CsRbSrSe2O8 [R3m, no. 160] | DFT-HSE06 (remark: doubtful: the cell and its end members may not have kept one structure) | energy relative to the composition-weighted average of Rb2SrSe2O8 and Cs2SrSe2O8 in their R-3m forms: 3.138 meV per atom